Calculated properties

| formula | symmetry | case | functional | remark | result |
|---|---|---|---|---|---|
| α-aluminium oxide | - | Cu interstitial, charge 0, spin 1/2, about C1 symmetry, nucleus: Al with 5 O at 1.79 to 2.21 Å and 1 Cu at 2.12 Å, with the most spin | PBEsol on HSE06 geometries | this charge is never the stable one | aluminum-27 nuclear quadrupole coupling eQV_zz/h -16.0 MHz; net unpaired spin inside the atomic Voronoi polyhedron 0.179 electrons |
| wurtzite aluminium nitride | - | O interstitial, charge -1, spin 1/2, about Cs symmetry, nucleus: Al with 1 O at 1.73 Å and 3 N at 1.88 Å, 3.14 Å from the atom with the most spin | PBEsol on HSE06 geometries | this charge is never the stable one | aluminum-27 nuclear quadrupole coupling eQV_zz/h 10.6 MHz; net unpaired spin inside the atomic Voronoi polyhedron 0.002 electrons |
| 4H-SiC | P63mc | Al on Si's site next to interstitial O, 4H polytype, charge 0, spin 1/2, on the quasi-cubic site of Si, about Cs symmetry, nucleus: Al with 1 O at 1.86 Å and 4 C at 1.93 to 2.36 Å, part of the defect, 2.36 Å from the atom with the most spin | PBEsol on HSE06 geometries | - | aluminum-27 nuclear quadrupole coupling eQV_zz/h 19.8 MHz; net unpaired spin inside the atomic Voronoi polyhedron 0.019 electrons |
| monoclinic hafnium dioxide | - | Al incorporated on the Hf sublattice next to N incorporated on the O sublattice, charge +3, spin 1/2, on the O site with 3 Hf at a mean 2.08 Å, about C1 symmetry, nucleus: Al with 4 O at 1.81 to 1.89 Å and 1 N at 1.92 Å, part of the defect, 1.92 Å from the atom with the most spin | HSE06 | - | aluminum-27 nuclear quadrupole coupling eQV_zz/h 11.4 MHz; EFG asymmetry parameter η 0.63; net unpaired spin inside the atomic Voronoi polyhedron 0.011 electrons; atomic s spin population ρs (PAW sphere) 0.002 electrons; Np↑ − Np↓ in the atom's PAW sphere 0.005 electrons; integrated d spin density inside the atomic PAW sphere 0.004 electrons |